Computed values

Formula & Space group & Method & Total magnetic moment per atom [Bohr magnetons per atom] \\
\hline
La$_{3}$Pd$_{7}$Au$_{2}$ & P4/mmm & r2SCAN+rVV10 & 0.00 \\
LaTiN2 & P4/nmm & DFT-LDA & 0.00 \\
SrPbLuTaO$_{6}$ & P2$_{1}$ & HSE06 hybrid DFT & 0.00 \\
CoBe4Al & F-43m & r2SCAN meta-GGA & 0.00 \\
Ba$_{3}$Ti$_{3}$O$_{6}$(BO$_{3}$)$_{2}$ & P-62m & r2SCAN meta-GGA & 0.00 \\
Ba$_{2}$Ta$_{5}$O$_{9}$ & P4/mmm & r2SCAN meta-GGA & 0.00 \\
K2Ba2Te3 & R-3m & r2SCAN+rVV10 & 0.00 \\
Cr$_{3}$Rh$_{2}$O$_{12}$ & R-3 & r2SCAN+U & 0.00 \\
Cs3Rb5(SeH)4I4 & R3m & r2SCAN+rVV10 & 0.00 \\
potassium magnesium phosphate (KMgPO$_{4}$) & P2$_{1}$ & r2SCAN meta-GGA & 0.00 \\
Cu$_{9}$Al$_{3}$Ge & P-42m & r2SCAN meta-GGA & 0.00 \\
PtSeS & P3m1 & r2SCAN+rVV10 & 0.00 \\
CsZnAl$_{2}$As$_{3}$ & P4$_{2}$/mmc & r2SCAN meta-GGA & 0.00 \\
beryllium silicon nitride (BeSiN$_{2}$) & P-42c & r2SCAN meta-GGA & 0.00 \\
IrV3O9 & C2/c & r2SCAN+U & 0.00 \\
ZnAl$_{2}$TiN$_{4}$ & Pmn2$_{1}$ & r2SCAN meta-GGA & 0.00 \\
molybdenum monoxide (MoO) & P4$_{2}$/mmc & r2SCAN+U & 0.00 \\
epsilon-NiIn & P6/mmm & r2SCAN meta-GGA & 0.00 \\
Zn$_{7}$BeTe$_{8}$ & F-43m & r2SCAN+rVV10 & 0.00 \\
zinc metasilicate (ZnSiO$_{3}$) & P2$_{1}$ & r2SCAN meta-GGA & 0.00 \\
MgSb$_{2}$I$_{2}$ & R-3m & r2SCAN+rVV10 & 0.00 \\
zincblende zinc telluride & - & r2SCAN+rVV10 & 0.00 \\
Hf$_{9}$Ti$_{2}$Sn$_{5}$O$_{32}$ & P2 & r2SCAN meta-GGA & 0.00 \\
Ge$_{3}$Te$_{4}$ & R-3m & r2SCAN meta-GGA & 0.00 \\
Pt$_{3}$Te$_{8}$ & R-3 & r2SCAN+rVV10 & 0.00 \\
As2S3 & R-3m & r2SCAN+rVV10 & 0.00 \\
BaCa$_{6}$Pd$_{3}$O$_{12}$ & C2 & r2SCAN meta-GGA & 0.00 \\
Hf$_{4}$RhN$_{2}$ & I4/mmm & DFT (PBEsol) & 0.00 \\
Cr2(SO4)3 & R-3 & r2SCAN+U & 0.00 \\
CaSb2O4 & P42/mbc & r2SCAN meta-GGA & 0.00 \\
TlTi3N & Pm-3m & DFT-LDA & 0.00 \\
SiTeSe & P21/c & optB86b-vdW & 0.00 \\